ordered ZnS0.25Te0.25Se0.5 (space group Pm) by LC-ωPBE (remark: doubtful: it includes the strain energy of another functional's geometry) → mixing enthalpy with respect to R3m Zn$_{4}$STe$_{3}$ and R3m Zn$_{4}$SSe$_{3}$ 13.11 meV atom⁻¹